With HSE06-D3(BJ)//r²SCAN+rVV10, we obtain for the reaction N-H* + LaCp3 → N-La(C5H5)2* + CpH (first ligand exchange) on β-Si3N4(0001) (NH2: 6.0/nm², NH: 6.0/nm²) (cell area 1.50 nm²) (remark: r2SCAN+rVV10 missed its lab check on barriers) a barrier height ΔE‡ referenced to the adsorbed reactant state of 1.63 eV, a relative energy of the TS (separated reactants = 0) of 0.29 eV, a reverse activation energy relative to the adsorbed products of 0.27 eV and an overall barrier height including desorption, max(Ej − Ei) over all states i and later states j of 1.87 eV.
Calculations on the reaction Al-O-H* + LaCp3 → Al-O-La(C5H5)2* + CpH (next cycle's ligand exchange; following O-H* + AlMe3 → O-AlMe2* + CH4 and then O-AlMe2* + H2O → O-AlMe(OH)* + CH4 and then O-AlMe(OH)* + H2O → O-Al(OH)2* + CH4; the grafted Al is bonded to one O and one OH of the surface) on α-cristobalite SiO2(101) with a single-silanol density of 4.9 nm⁻² (cell area 1.63 nm²) with HSE06-D3(BJ)//r²SCAN+rVV10 (remark: r2SCAN+rVV10 missed its lab check on barriers; the reference surface relaxed to a lower form; the starting fragment isn't quite the equation's) yield a barrier height ΔE‡ referenced to the adsorbed reactant state of 0.54 eV, a relative energy of the TS (separated reactants = 0) of -1.05 eV, a reverse activation energy relative to the adsorbed products of 0.74 eV and an overall barrier height including desorption, max(Ej − Ei) over all states i and later states j of 0.86 eV.
Calculations on the etch step (*Ge)(*Si)(*SiH)GeH + HF(g) → (*Ge)(*Si)GeHF + *SiH2 (HF breaking the Ge-Si dimer bond) on (2×1) Si0.5Ge0.5(100) with one hydrogen atom chemisorbed on each atom of the surface dimers (initial d(Ge–H) = 1.54 Å, d(Ge–Si) = 2.40 and 2.46 Å, d(Ge–Ge) = 2.44 Å at the reacting Ge, cleaved bond 2.46 Å, cell area 1.22 nm²) with r²SCAN+rVV10 (remark: this method missed its lab check on barriers; one random arrangement of the alloy) yield a ΔE‡ relative to the adsorbed reactants of 1.57 eV, a relative TS energy (separated reactants = 0) of 1.33 eV, a reverse activation barrier of 1.81 eV and an overall energy barrier (largest rise from any state to a later one) of 1.57 eV.
With HSE06-D3(BJ)//r²SCAN+rVV10, we obtain for the etch step (*Si)Si(OH)3 + H2O(g) + H2O(g) → *SiH + H2O(g) + Si(OH)4(g) (H2O breaking the last Si-Si back bond, with a second H2O as the proton's relay; once the site has reacted with 2 H2O) on Si(110), with one H on each top Si atom (1.25 nm² cell) (remark: r2SCAN+rVV10 missed its lab check on barriers; a lower path may exist; in some methods the barrier is that of a needless saddle; the relay never takes the proton) a ΔE‡ relative to the adsorbed reactants of 1.33 eV, a relative TS energy (separated reactants = 0) of 0.34 eV and a maximum energy increase from any state to any later state along the reaction path, counting desorption of 1.33 eV.
Calculations on the reaction SiF4(g) → SiF3* + F* (dissociative adsorption; the two halves go to the two atoms of one dimer) at whichever two nearby dimer atoms give the lowest path (bare Ge and bare Ge) on clean Ge(001)-2x1 (2.56 nm² supercell) with r²SCAN+rVV10 (remark: this method missed its lab check on barriers) yield a forward reaction barrier from the adsorbed state of 0.72 eV, a saddle-point energy relative to the separated reactants of 0.41 eV, a barrier for the reverse reaction of 0.89 eV and an overall energy barrier (largest rise from any state to a later one) of 0.72 eV.